DFT results

compound  space group  theory  result
IrCdSr2O6  P2_1/c  r²SCAN  energy offset ΔE to the next same-spin valence band 0.07 eV
EuK2GeSe5  P2_1/c  r²SCAN+rVV10  energy offset ΔE to the next same-spin valence band 0.00 eV; absolute energy difference between the majority- and minority-spin VBMs 1.89 eV
beta-CuNa2P2O7  -  r²SCAN  energy offset ΔE to the next same-spin valence band 0.30 eV
Np2LiK3Te6  C2/m  r²SCAN+rVV10  energy offset ΔE to the next same-spin valence band 0.01 eV